Calculated properties

## Nb2Cr2CN in P4mm, #99
LDA results
bulk elastic modulus: 315 GPa

## B2 ScRu in Pm-3m, #221, (110) slab, t_film = 9.0 Å
PBE results
remark: doubtful: it includes the strain energy of another functional's geometry
γ_surf: 1.8 J m-2